At the r²SCAN level, SnIrCo₂Sc₁₂Si₂ (space group No. 71) shows a bulk elastic modulus of 86 GPa. At the r²SCAN+D4 level, TaMoTe4 (space group Pmma) shows a bulk elastic modulus of 37 GPa. At the r²SCAN level, Ca₇Zn₈OsC₁₆O₄₈ (space group No. 148) shows a bulk elastic modulus of 110 GPa. According to r²SCAN+U+rVV10, MnAg₂TeO₆ (space group No. 163) has a bulk elastic modulus of 124 GPa. According to r²SCAN, C15 Zn₂Zr has a bulk elastic modulus of 113 GPa. According to r²SCAN, YBiO3 (space group R3c) has a bulk elastic modulus of 48 GPa. According to r²SCAN, ZrTmLiSe₄ (space group No. 91) has a bulk elastic modulus of 46 GPa. According to r²SCAN, Mn₄BSb₂ (space group No. 140) has a bulk elastic modulus of 54 GPa.